Relaxed structures from a DFT study of atomic O adsorbed on Al/Rh-terminated RhAl(110) precovered with 8.9 O per nm²

They can include metastable forms and reference structures, such as a clean host or a free molecule. Learned potentials proposed many of the starting structures, and made any amorphous part.

A slab (Al32O10Rh32), relaxed in rev-vdW-DF2 with the first 32 atoms held:
74
Lattice="10.3569 0 0 -3.4523 9.7646 0 0 0 22.5" pbc="T T F"
Rh 0.863 1.221 6
Al 3.452 1.221 6
Rh 6.042 1.221 6
Al 8.631 1.221 6
Al 0 3.662 6
Rh 2.589 3.662 6
Al 5.178 3.662 6
Rh 7.768 3.662 6
Rh -0.863 6.103 6
Al 1.726 6.103 6
Rh 4.315 6.103 6
Al 6.905 6.103 6
Al -1.726 8.544 6
Rh 0.863 8.544 6
Al 3.452 8.544 6
Rh 6.042 8.544 6
Al 0 0 8.114
Rh 2.589 0 8.114
Al 5.178 0 8.114
Rh 7.768 0 8.114
Rh -0.863 2.441 8.114
Al 1.726 2.441 8.114
Rh 4.315 2.441 8.114
Al 6.905 2.441 8.114
Al -1.726 4.882 8.114
Rh 0.863 4.882 8.114
Al 3.452 4.882 8.114
Rh 6.042 4.882 8.114
Rh -2.589 7.324 8.114
Al 0 7.324 8.114
Rh 2.589 7.324 8.114
Al 5.179 7.324 8.114
Rh 2.589 3.662 10.107
Rh 7.768 3.662 10.107
Rh 0.834 1.213 10.219
Al 3.424 1.205 10.189
Rh 6.012 1.214 10.219
Al 8.603 1.205 10.189
Rh -0.834 6.11 10.219
Al 1.754 6.119 10.189
Rh 4.344 6.11 10.219
Al 6.932 6.119 10.189
Al -1.726 8.544 10.225
Rh 0.863 8.544 10.188
Al 3.452 8.544 10.224
Rh 6.042 8.544 10.188
Al 0 3.662 10.268
Al 5.178 3.662 10.268
Rh 2.6 0.009 12.137
Rh 7.779 0.009 12.137
Rh 4.142 2.465 12.112
Rh 9.321 2.465 12.112
Rh 1.036 4.859 12.112
Rh 6.214 4.859 12.112
Rh 2.577 7.315 12.137
Rh 7.756 7.315 12.137
Al 0.046 0.126 12.577
Al 5.224 0.125 12.577
Al -0.047 7.198 12.577
Al 5.132 7.198 12.577
O 2.588 3.662 13.357
O 7.767 3.662 13.357
O 0.863 8.543 13.358
O 6.042 8.543 13.358
O 1.22 0.959 13.659
O 6.398 0.959 13.659
Al 1.124 2.708 13.69
Al 6.303 2.708 13.69
Al -1.126 4.614 13.691
Al 4.053 4.614 13.691
O -1.22 6.364 13.659
O 3.959 6.364 13.659
O -0.001 3.661 14.618
O 5.177 3.66 14.618

A slab (Al32O10Rh32), relaxed in rev-vdW-DF2 with the first 32 atoms held:
74
Lattice="10.3569 0 0 -3.4523 9.7646 0 0 0 22.5" pbc="T T F"
Rh 0.863 1.221 6
Al 3.452 1.221 6
Rh 6.042 1.221 6
Al 8.631 1.221 6
Al 0 3.662 6
Rh 2.589 3.662 6
Al 5.178 3.662 6
Rh 7.768 3.662 6
Rh -0.863 6.103 6
Al 1.726 6.103 6
Rh 4.315 6.103 6
Al 6.905 6.103 6
Al -1.726 8.544 6
Rh 0.863 8.544 6
Al 3.452 8.544 6
Rh 6.042 8.544 6
Al 0 0 8.114
Rh 2.589 0 8.114
Al 5.178 0 8.114
Rh 7.768 0 8.114
Rh -0.863 2.441 8.114
Al 1.726 2.441 8.114
Rh 4.315 2.441 8.114
Al 6.905 2.441 8.114
Al -1.726 4.882 8.114
Rh 0.863 4.882 8.114
Al 3.452 4.882 8.114
Rh 6.042 4.882 8.114
Rh -2.589 7.324 8.114
Al 0 7.324 8.114
Rh 2.589 7.324 8.114
Al 5.179 7.324 8.114
Rh 0.86 1.222 10.171
Al 3.453 1.22 10.213
Rh 6.046 1.22 10.172
Al 8.631 1.22 10.169
Al 0.018 3.689 10.224
Rh 2.623 3.651 10.188
Rh 7.771 3.657 10.174
Rh -0.886 6.131 10.187
Al 1.727 6.103 10.177
Rh 4.338 6.074 10.188
Al 6.904 6.104 10.215
Al 3.434 8.517 10.226
Rh 6.038 8.549 10.174
Rh 0.829 8.554 10.188
Al 5.193 3.653 10.263
Al -1.741 8.554 10.263
Rh 7.766 0.008 12.087
Rh 2.574 0.074 12.14
Rh -0.859 2.433 12.084
Rh 4.329 2.37 12.14
Rh 0.904 4.941 12.13
Rh 6.116 4.892 12.143
Rh 2.547 7.265 12.133
Rh 7.698 7.313 12.142
Al 6.894 2.46 12.532
Al -3.443 9.743 12.532
Al 3.534 4.822 12.724
Al -0.077 7.391 12.725
O 6.095 1.176 13.502
O 0.822 1.26 13.495
O 7.787 3.67 13.515
O 6.004 8.551 13.52
Al 1.371 2.912 13.66
O 3.073 3.335 13.656
Al -1.175 4.712 13.661
O 4.782 5.747 13.658
O -1.324 6.46 13.654
Al 4.622 7.494 13.667
O 0.376 8.878 13.661
Al 2.08 9.294 13.665
O 0.299 4.096 14.395
O 3.142 8.1 14.397

A slab (Al32O10Rh32), relaxed in rev-vdW-DF2 with the first 32 atoms held:
74
Lattice="10.3569 0 0 -3.4523 9.7646 0 0 0 22.5" pbc="T T F"
Rh 0.863 1.221 6
Al 3.452 1.221 6
Rh 6.042 1.221 6
Al 8.631 1.221 6
Al 0 3.662 6
Rh 2.589 3.662 6
Al 5.178 3.662 6
Rh 7.768 3.662 6
Rh -0.863 6.103 6
Al 1.726 6.103 6
Rh 4.315 6.103 6
Al 6.905 6.103 6
Al -1.726 8.544 6
Rh 0.863 8.544 6
Al 3.452 8.544 6
Rh 6.042 8.544 6
Al 0 0 8.114
Rh 2.589 0 8.114
Al 5.178 0 8.114
Rh 7.768 0 8.114
Rh -0.863 2.441 8.114
Al 1.726 2.441 8.114
Rh 4.315 2.441 8.114
Al 6.905 2.441 8.114
Al -1.726 4.882 8.114
Rh 0.863 4.882 8.114
Al 3.452 4.882 8.114
Rh 6.042 4.882 8.114
Rh -2.589 7.324 8.114
Al 0 7.324 8.114
Rh 2.589 7.324 8.114
Al 5.179 7.324 8.114
Rh 0.884 1.206 10.144
Rh 6.021 1.235 10.144
Rh -0.884 6.117 10.144
Rh 4.336 6.088 10.144
Al 3.452 1.221 10.207
Al 8.631 1.221 10.169
Al 0 3.662 10.228
Rh 2.595 3.672 10.22
Rh 7.762 3.651 10.22
Al 1.726 6.103 10.169
Al 6.905 6.103 10.207
Rh 0.858 8.534 10.22
Al 3.452 8.544 10.228
Rh 6.047 8.555 10.22
Al 5.178 3.662 10.257
Al -1.726 8.544 10.257
Rh 2.569 0.077 12.129
Rh 7.717 0.087 12.115
Rh -0.812 2.354 12.115
Rh 4.336 2.365 12.13
Rh 0.812 4.97 12.116
Rh 6.021 4.959 12.13
Rh 2.64 7.236 12.116
Rh 7.788 7.247 12.129
Al 7.002 2.653 12.601
Al 3.355 4.67 12.601
Al 0.098 7.535 12.601
Al 6.807 9.552 12.601
O 0.839 1.138 13.351
O 6.066 1.303 13.351
O 4.291 6.021 13.351
O -0.839 6.185 13.351
Al 1.253 2.817 13.733
O 2.932 3.31 13.702
O 7.425 4.013 13.702
Al -1.253 4.506 13.733
Al 4.706 7.699 13.733
O 6.385 8.193 13.702
O 0.52 8.895 13.702
Al 2.199 9.389 13.733
O 0 3.662 14.602
O 3.453 8.544 14.602

A slab (Al32O10Rh32), relaxed in rev-vdW-DF2 with the first 32 atoms held:
74
Lattice="10.3569 0 0 -3.4523 9.7646 0 0 0 22.5" pbc="T T F"
Rh 0.863 1.221 6
Al 3.452 1.221 6
Rh 6.042 1.221 6
Al 8.631 1.221 6
Al 0 3.662 6
Rh 2.589 3.662 6
Al 5.178 3.662 6
Rh 7.768 3.662 6
Rh -0.863 6.103 6
Al 1.726 6.103 6
Rh 4.315 6.103 6
Al 6.905 6.103 6
Al -1.726 8.544 6
Rh 0.863 8.544 6
Al 3.452 8.544 6
Rh 6.042 8.544 6
Al 0 0 8.114
Rh 2.589 0 8.114
Al 5.178 0 8.114
Rh 7.768 0 8.114
Rh -0.863 2.441 8.114
Al 1.726 2.441 8.114
Rh 4.315 2.441 8.114
Al 6.905 2.441 8.114
Al -1.726 4.882 8.114
Rh 0.863 4.882 8.114
Al 3.452 4.882 8.114
Rh 6.042 4.882 8.114
Rh -2.589 7.324 8.114
Al 0 7.324 8.114
Rh 2.589 7.324 8.114
Al 5.179 7.324 8.114
Al 3.467 1.21 10.197
Al 8.653 1.238 10.17
Rh 6.059 1.255 10.151
Al 0.015 3.651 10.216
Al 5.17 3.665 10.228
Rh 7.76 3.68 10.204
Rh -0.883 6.104 10.204
Al 1.717 6.076 10.17
Rh 4.291 6.106 10.184
Al 6.889 6.114 10.194
Rh 0.837 8.516 10.152
Al 3.449 8.547 10.202
Al -1.732 8.552 10.228
Rh 6.031 8.566 10.184
Rh 0.871 1.209 10.266
Rh 2.603 3.658 10.266
Rh 7.747 0.038 12.075
Rh 9.434 2.464 12.123
Rh 0.821 4.931 12.123
Rh 5.984 4.958 12.138
Rh 2.547 7.33 12.075
Rh 7.677 7.353 12.138
Rh 4.368 2.319 12.193
Rh -0.731 9.755 12.192
Al 6.865 2.504 12.542
Al -0.072 7.34 12.542
Al 8.555 4.936 12.562
Al 0.1 0.079 12.668
Al 3.411 4.761 12.668
Al 1.564 2.556 13.39
O 6.079 1.209 13.493
O 2.982 1.553 13.518
O 7.96 3.537 13.5
O 4.541 5.906 13.489
O -0.682 5.963 13.5
O 6.303 8.396 13.489
O 0.885 8.514 13.494
O 0.188 1.523 13.731
O 2.079 4.198 13.731
Al 4.725 7.644 13.728
Al 2.381 9.301 13.907
O 3.597 8.442 14.773

A slab (Al32O9Rh32), relaxed in rev-vdW-DF2 with the first 32 atoms held:
73
Lattice="10.3569 0 0 -3.4523 9.7646 0 0 0 22.5" pbc="T T F"
Rh 0.863 1.221 6
Al 3.452 1.221 6
Rh 6.042 1.221 6
Al 8.631 1.221 6
Al 0 3.662 6
Rh 2.589 3.662 6
Al 5.178 3.662 6
Rh 7.768 3.662 6
Rh -0.863 6.103 6
Al 1.726 6.103 6
Rh 4.315 6.103 6
Al 6.905 6.103 6
Al -1.726 8.544 6
Rh 0.863 8.544 6
Al 3.452 8.544 6
Rh 6.042 8.544 6
Al 0 0 8.114
Rh 2.589 0 8.114
Al 5.178 0 8.114
Rh 7.768 0 8.114
Rh -0.863 2.441 8.114
Al 1.726 2.441 8.114
Rh 4.315 2.441 8.114
Al 6.905 2.441 8.114
Al -1.726 4.882 8.114
Rh 0.863 4.882 8.114
Al 3.452 4.882 8.114
Rh 6.042 4.882 8.114
Rh -2.589 7.324 8.114
Al 0 7.324 8.114
Rh 2.589 7.324 8.114
Al 5.179 7.324 8.114
Rh 0.883 8.524 10.11
Rh 6.042 8.536 10.101
Rh 0.908 1.224 10.218
Al 3.496 1.234 10.193
Rh 6.082 1.241 10.216
Al 8.662 1.26 10.176
Al -0.013 3.662 10.228
Rh 2.59 3.652 10.2
Rh 7.755 3.672 10.213
Rh -0.909 6.09 10.223
Al 1.666 6.075 10.186
Rh 4.282 6.121 10.19
Al 6.861 6.082 10.212
Al 5.184 3.687 10.264
Al -1.712 8.551 10.256
Al 3.438 8.567 10.255
Rh 2.526 7.229 12.101
Rh 7.615 7.365 12.113
Rh -0.65 9.727 12.119
Rh 4.543 9.758 12.072
Rh -0.848 2.414 12.157
Rh 4.357 2.392 12.17
Rh 0.841 4.869 12.151
Rh 5.876 5.075 12.264
Al 3.435 4.846 12.424
Al 1.729 2.323 12.604
Al 6.906 2.369 12.618
Al -1.729 4.994 12.588
Al 4.84 7.315 13.192
O 6.101 8.595 13.264
O 7.502 3.867 13.408
O 0.858 8.546 13.382
O 2.534 3.687 13.451
O 0.518 1.486 13.643
O -0.525 5.833 13.642
Al 2.415 9.365 13.577
O 5.841 1.353 13.655
Al -0.592 7.585 13.715
Al -2.79 9.503 13.686
O 3.555 8.136 14.167
O -1.726 8.521 14.652
